First-principles data

r²SCAN predicts that Nd<sub>2</sub>Ni<sub>12</sub>As<sub>7</sub> (P-6) has a resistivity times mean free path along worst axis of 54.1 ×10⁻¹⁶ Ω m². r²SCAN+rVV10 predicts that CsCuAm2S4 (Cmcm) has a resistivity times mean free path along worst axis of 99.5 ×10⁻¹⁶ Ω m² and a spin polarisation of current of 100 %. r²SCAN gives Sc6ZrSn (P4/mmm) a resistivity times mean free path along worst axis of 42.6 ×10⁻¹⁶ Ω m². r²SCAN+rVV10 gives BaCuAs (P6<sub>3</sub>/mmc) a resistivity times mean free path along worst axis of 357 ×10⁻¹⁶ Ω m². r²SCAN+rVV10 predicts that Sr<sub>3</sub>ZnAs<sub>3</sub> (Cmce) has a resistivity times mean free path along worst axis of 47.6 ×10⁻¹⁶ Ω m². r²SCAN predicts that Mg<sub>2</sub>WIr<sub>5</sub>B<sub>2</sub> (P4/mbm) has a resistivity times mean free path along worst axis of 45.5 ×10⁻¹⁶ Ω m². r²SCAN+rVV10 predicts that SrCu<sub>2</sub>Sb<sub>2</sub>O<sub>4</sub>Se<sub>2</sub> (I4/mmm) has a resistivity times mean free path along worst axis of 549 ×10⁻¹⁶ Ω m². r²SCAN gives Zr<sub>5</sub>AgGe<sub>3</sub> (P6<sub>3</sub>/mcm) a resistivity times mean free path along worst axis of 75.9 ×10⁻¹⁶ Ω m². r²SCAN predicts that TiRh<sub>2</sub>Pd (P4/mmm) has a resistivity times mean free path along worst axis of 9.20 ×10⁻¹⁶ Ω m². r²SCAN predicts that Y<sub>7</sub>Ir<sub>2</sub>S<sub>2</sub> (Imm2) has a resistivity times mean free path along worst axis of 134 ×10⁻¹⁶ Ω m². r²SCAN predicts that Pd<sub>5</sub>AgAs (P4/mmm) has a resistivity times mean free path along worst axis of 20.1 ×10⁻¹⁶ Ω m². r²SCAN gives Cr2CAs (P63/mmc) a resistivity times mean free path along worst axis of 18.8 ×10⁻¹⁶ Ω m². r²SCAN predicts that PtZnGa (Cm) has a resistivity times mean free path along worst axis of 11.9 ×10⁻¹⁶ Ω m². r²SCAN gives Sc<sub>3</sub>AuAl<sub>3</sub>Sn<sub>2</sub> (P-62m) a resistivity times mean free path along worst axis of 26.5 ×10⁻¹⁶ Ω m². r²SCAN gives YRhZn2 (Cmcm) a resistivity times mean free path along worst axis of 32.1 ×10⁻¹⁶ Ω m². r²SCAN predicts that BaCu<sub>2</sub>Ge<sub>2</sub> (P4/nmm) has a resistivity times mean free path along worst axis of 27.4 ×10⁻¹⁶ Ω m². r²SCAN gives Ir<sub>2</sub>Si<sub>3</sub> (P6<sub>3</sub>/mmc) a resistivity times mean free path along worst axis of 21.4 ×10⁻¹⁶ Ω m². r²SCAN gives Ba2IrIn6 (P-3m1) a resistivity times mean free path along worst axis of 25.9 ×10⁻¹⁶ Ω m². r²SCAN predicts that Mn<sub>2</sub>Au (I4/mmm) has a resistivity times mean free path along worst axis of 70.0 ×10⁻¹⁶ Ω m². r²SCAN gives Ba<sub>4</sub>PdGa (C2/c) a resistivity times mean free path along worst axis of 84.5 ×10⁻¹⁶ Ω m² and a spin polarisation of current of 3 %. r²SCAN predicts that MgAg3Al2 (P63/mmc) has a resistivity times mean free path along worst axis of 11.7 ×10⁻¹⁶ Ω m². r²SCAN predicts that CrMn<sub>2</sub>Co<sub>3</sub> (Cmmm) has a resistivity times mean free path along worst axis of 25.8 ×10⁻¹⁶ Ω m² and a spin polarisation of current of 43 %. r²SCAN predicts that Ag<sub>4</sub>AuF (P4/mmm) has a resistivity times mean free path along worst axis of 62.7 ×10⁻¹⁶ Ω m². r²SCAN predicts that PbBi6O12 (R-3) has a resistivity times mean free path along worst axis of 67.4 ×10⁻¹⁶ Ω m² and a spin polarisation of current of -85 %.